1. HgIn [R-3m]: DFT-r2SCAN real part of the dielectric function at 633 nm -17, absorptive part ε$_{2}$ of the complex permittivity for 633 nm light 15
2. In8Ga5Sn [I-4]: DFT-r2SCAN theoretical band gap with SOC 0.00 eV
3. Y3In5 [Cmcm]: DFT-r2SCAN real part of the dielectric function at 633 nm -2.3, absorptive part ε$_{2}$ of the complex permittivity for 633 nm light 20
4. C6H18N2O6S2Zn [C2/c]: DFT-HSE06 theoretical electronic band gap 6.35 eV